Simulation summary

At the HSE level, a complex of aluminum substituting for silicon and a silicon-on-hafnium antisite (Al_Si–Si_Hf) in hafnon (hafnium orthosilicate) (remark: Al_Si–Si_Hf can rearrange into a lower defect; the host may rearrange around Al_Si–Si_Hf(+2); another spin is within 0.1 eV) shows a net spin moment (charge +2) of 3 μB.

According to HSE, Be on In's site next to a vacancy of In in zinc-blende InP (F-43m) (remark: Be_In–v_In(0) can rearrange into a lower defect; the host may rearrange around Be_In–v_In(0); Be_In–v_In can rearrange into a lower defect) has a net spin moment (charge 0) of 0 μB.

At the HSE level, a complex of yttrium substituting for lanthanum and a lanthanum vacancy (Y_La–V_La) in hexagonal lanthanum(III) oxide (remark: the host may rearrange around Y_La–v_La(0)) shows a net spin moment (charge 0) of 1 μB.

According to HSE, a complex of a carbon substitutional and a carbon interstitial defect (C_Si–Cᵢ) in diamond cubic silicon (Fd3̄m, cubic) has a net spin moment (charge -1) of 1 μB.

At the HSE level, an indium–oxygen divacancy (V_In–V_O) in InGaZnO₄ (IGZO) (P2/m, monoclinic) (modeled as an ordered alloy) (remark: the host may rearrange around v_In–v_O(+2); a lower state of v_In–v_O(+2) may be missing) shows a net spin moment (charge +2) of 1 μB.

According to HSE, Ga on Ge's site next to N on O's site in rutile GeO2 (P42/mnm) (remark: Ga_Ge–N_O(+4) may not be converged) has a net spin moment (charge +4) of 0 μB.

According to HSE, a complex of zirconium substituting for silicon and a fluorine interstitial defect (Zr_Si–Fᵢ) in alpha-quartz silicon dioxide (P3₂21, trigonal) (remark: Zr_Si–F_i can rearrange into a lower defect) has a net spin moment (charge 0) of 1 μB and a net spin moment (charge -1) of 0 μB.

At the HSE level, Cu on Zn's site next to a vacancy of O in wurtzite ZnO (P63mc) shows a net spin moment (charge +2) of 1 μB, a net spin moment (charge +1) of 0 μB and a net spin moment (charge -1) of 0 μB.